{"formula": "Y2NiCd", "sg": "P2_1/m, no. 11", "xc": "r2SCAN", "mean distance from the Cd site to its 9 nearest neighbours [Å]": 3.075}
{"formula": "Cd2Ge3", "sg": "C2/m, no. 12", "xc": "PBEsol", "mean distance from the Cd site to its 9 nearest neighbours [Å]": 2.988}